Computed values

Hf_Al–V_Al defect complex in Al3Hf in I4/mmm, #139 (D022 structure) was studied in PBEsol + transition-state theory with r²SCAN vibrations (remark: the same calculation in r2SCAN missed its lab check on diffusion in compounds; its lowest form is Hf vacancy plus 2 × Hf on Al's site), where its log10 D_d ∥ c (defect diffusivity in cm²/s, T = 300 °C) equals -18.9.

Within RPBE on rescaled r²SCAN geometries (VASP), Zn on Au's site at the intrinsic stacking fault on (111) in Au in Fm-3m (remark: not checked against measurements) is found to have a segregation energy at the site closest to the fault plane (negative = bound) of -0.014 eV.

Within r²SCAN, an O atom (bonded to 1 In, 1 Ga and 1 Zn; 3.31 Å from the defect) at interstitial H (charge -1; as a hydroxyl; nearest metals Ga at 2.4 Å, Zn at 2.5 Å, Zn at 2.5 Å, Zn at 2.7 Å and Ga at 2.7 Å) in amorphous In-Ga-Zn oxide (In:Ga:Zn = 1:3:2) (remark: such values missed their lab check; a learned potential made the glass; metals trap two of the electrons, and in HSE06 such forms are almost never as stable as charge +1; includes a lasting rearrangement of the glass) is found to have a C_Q(¹⁷O) of 4.85 MHz and a quadrupolar asymmetry of 0.29.

The initial uptake of tricarbonyl(trimethylenemethane)ruthenium after the inhibitor (dimethylamino)trimethylsilane (100 Pa; a layer with a one-molecule gap in each cell wherever it stays) on clean C54 TiSi2(001) versus amorphous SiO2 with 4.1 OH groups per nm² (precursor at 10 Pa) was studied in transition-state theory on r²SCAN+rVV10 (no better than guessing on published processes) (remark: this method missed its lab check on sticking probabilities; first steps on ideal surfaces, not a film's selectivity; one patch of a glass that a learned potential made; the limits are for a further step that takes 1 s or no time; the reference surface relaxed to a lower form; the slab has a lower form; this approach missed its lab check on selectivity; uptake on SiO2 is rough; uptake on TiSi2(001) is rough), where its lower-bound log₁₀ uptake-rate ratio, TiSi2(001)/SiO2, at 250 °C equals 15.7 and its upper bound on log10(r_TiSi2(001)/r_SiO2) at 250 °C equals 17.4.

Within PW6B95-D3(BJ)//ωB97X-D3(BJ), the reactant complex of the gas-phase reaction Ru(tmm)(CO)2 + HOSiH2OSiH2OH → RuH(OSiH2OSiH2OH)(tmm)(CO)2 (singlet; second reactant: a molecular model of a pair of neighbouring silanols; surface modeled: silica; tmm: trimethylenemethane) (remark: not checked against measurements) is found to have a H − H(separated reactants) at 298 K of -116.6 kJ/mol.

A suspended (100)-oriented film, 0.66 nm in thickness, of CoSi in P213, #198 (12 atomic layers, both faces Co/Si-terminated and cut 0.87 Å above the next Co/Si layer, with 5.2 N atoms/nm² adsorbed in an ordered layer on the top face, 300 K, current along the less conductive in-plane <100> axis) was studied in PBEsol on rescaled r²SCAN geometries (remark: not checked against measurements; functionals differ widely on its moments), where its ballistic-limit G/W equals 2.38 G₀/nm, its ballistic conductance per unit cross-sectional area equals 0.280 ×10¹⁵ S/m², its bulk-normalized ballistic conductance per area equals 3.70, its conductivity relative to bulk at the same constant relaxation time equals 2.33, its majority-spin fraction of the ballistic conductance equals 52 % and its ballistic conductance relative to the clean film along the same crystal direction equals 0.692.

the reaction CH3CH2CH3* → CH3CH2CH2* + H* on Ru/Si-terminated CsCl-type RuSi(110) was studied in harmonic transition-state theory on optB88-vdW//rev-vdW-DF2 (remark: the same calculation in rev-vdW-DF2 missed its lab check on barriers), where its log10 of the rate constant of the forward reaction in s⁻¹ at 200 °C equals 0.6, its log10 of the rate constant of the forward reaction in s⁻¹ at 300 °C equals 2.5, its log10 of the rate constant of the forward reaction in s⁻¹ at 400 °C equals 3.9, its log10 of the reverse rate coefficient in s⁻¹ per surface site at 300 °C, for unit coverages of the reacting species equals 8.1 and its log10 of the reactive sticking coefficient at 300 °C equals -9.2.

Within RPBE-D3//r²SCAN+rVV10, HCOOH adsorbed on the amorphous InGaZnO4 surface carrying 6.9 OH per square nanometre (coverage 0.86 per nm², intact) (remark: not checked against measurements; one small patch, and a learned potential made the glass; the surface is metastable, as it has a lower form) is found to have an energy of adsorption, negative when adsorption is favorable of -0.78 eV.